DFT results

MoNi3Co2 in P-6m2 by PBEsol+SOC -> total magnetic moment per atom 0.8 μ_B/atom